Computed values

crystal & symmetry & method & result \\
\hline
MoGeSi & I4mm & r2SCAN & shear modulus G 173 GPa; Young's modulus 401 GPa \\
Ba3HgTl & Cmcm & r²SCAN+rVV10 & charge-current spin polarization P_j (majority spin positive) 0.00 %; root mean square Fermi velocity 4.16 10⁵ m/s; minimum plasma energy ħω_p over all directions 1.73 eV; ρλ product 31.6 10⁻¹⁶ Ω m²; minimum ρλ over the transport axes 23.7 10⁻¹⁶ Ω m²; ρ_0λ along the worst transport axis 83.3 10⁻¹⁶ Ω m² \\